Calculated properties

KBrF2 in P63/mmc / PBEsol / hole effective mass mh* harmonically averaged over directions 2.179 m_e / second-order elastic constant C11 23.70 GPa / second-order elastic constant C12 11.67 GPa / second-order elastic constant C13 15.08 GPa / second-order elastic constant C33 32.47 GPa